Computed values

amorphous SiO2 with 4.1 OH/nm², reaction O-[C5H10F3Si]* + Ru(EtCp)2 → O-Ru(EtCp)* + [C5H10F3Si]EtCp (Ru(EtCp)2 = bis(ethylcyclopentadienyl)ruthenium) at a full inhibitor layer of (dimethylamino)dimethyl(3,3,3-trifluoropropyl)silane (bound by SiMe2(C2H4CF3)(NMe2) + H* → SiC5H10F3* + C2H7N; 2.1 per nm²), less one molecule per cell,, 1.45 nm² surface unit cell, gas-phase pressure of 10 Pa by transition-state theory on rev-vdW-DF2//r2SCAN+rVV10 (remark: not checked against measurements; a higher saddle may lie on the way; an unconfirmed saddle; one patch of a glass that a learned potential made; the separated products may be too high; the slab has a lower form; with estimated vibrations) => base-10 logarithm of the per-site net rate in s⁻¹ at 150 °C, assuming no competing reactions -36.9, base-10 logarithm of the per-site net rate in s⁻¹ at 250 °C, assuming no competing reactions -30.5, base-10 logarithm of the per-site net rate in s⁻¹ at 350 °C, assuming no competing reactions -26.1
Si(110):H with one Si–H bond per top-layer atom, reaction Si-H* + MoO2Cl2 → Si-Cl* + MoHO2Cl, 1.25 nm² surface unit cell, gas-phase pressure of 10 Pa by transition-state theory on rev-vdW-DF2//r2SCAN+rVV10 (remark: this method missed its lab check on sticking probabilities) => base-10 logarithm of the per-site net rate in s⁻¹ at 150 °C, assuming no competing reactions -12.2